Simulation summary

We ran r²SCAN on the Rh_{Pt}^× defect in PtRh (P4/nmm) (32-atom cell) and found that its average outward displacement of the defect's nearest neighbors is -0.017 Å and its maximum host-atom displacement Δr_max is 0.019 Å.
When the Ga_{Al}^× defect (site 2 of 3) in Al4Ba2GaSi3 (P-4m2) (30-atom cell) is calculated with r²SCAN, the average outward displacement of the defect's nearest neighbors is 0.026 Å and the maximum host-atom displacement Δr_max is 0.031 Å.